Computed values

Formula & Symmetry & System & Functional & Remark & Result \\
\hline
amorphous multicomponent oxide with In, Ga and Zn cations in a mole ratio of 1:1:2 & - & O atom (neighbours Ga at 1.78 Å (which has 4 O), In at 2.05 Å (5 O), Zn at 2.10 Å (5 O)), defect-free, quenched sample 5, 1 eV broadening, energy scale calibrated to ZnO's measured peak & LAK with a full core hole on r²SCAN geometries & not checked against measurements; a learned potential made the glass & peak cross-section of the O K-edge absorption (1st of 3 peaks) 0.75 Mb; peak cross-section of the O K-edge absorption (2nd of 3 peaks) 0.71 Mb; peak cross-section of the O K-edge absorption (3rd of 3 peaks) 0.51 Mb \\
reaction Ir(acac)3(g) + 9 O3(g) → Ir(s) + 15 CO(g) + 21/2 H2(g) + 9 O2(g) & - & acac: acetylacetonate & RPBE//rev-vdW-DF2 & this method missed its lab check, putting depositions too far uphill & electronic reaction energy -14.01 eV; reaction free energy with each gas at 1 bar (200 °C) -33.94 eV; reaction free energy with each gas at 1 bar (300 °C) -37.49 eV; reaction free energy with each gas at 1 bar (400 °C) -41.03 eV \\
ordered Hf0.5Zr0.5O2 & Pc & complex formed by a fluorine-for-oxygen substitution and a strontium-for-hafnium substitution, polar orthorhombic phase, Hf and Zr in alternate (001) planes, charge 0, spin 1/2, on the O site with 2 Hf and 1 Zr at a mean 2.11 Å, about C1 symmetry, nucleus: O with 2 Hf at 2.05 to 2.13 Å and 1 Zr at 2.17 Å, 2.71 Å from the atom with the most spin & HSE & this charge is never the stable one; the defect's images may have set the spin's place & net p spin on the atom (in its PAW sphere) 0.026 electrons \\
tetragonal rutile SnO2 & - & complex formed by an aluminum-for-tin substitution and a gallium-for-tin substitution, charge -1, spin 1/2, about Cs symmetry, nucleus: Al with 6 O at 1.87 to 2.09 Å, part of the defect, 2.09 Å from the atom with the most spin & HSE & the isotropic part lacks core polarization & isotropic ²⁷Al hyperfine coupling a -13.2 MHz; axial ²⁷Al hyperfine coupling b (A∥ = a + 2b) 0.96 MHz \\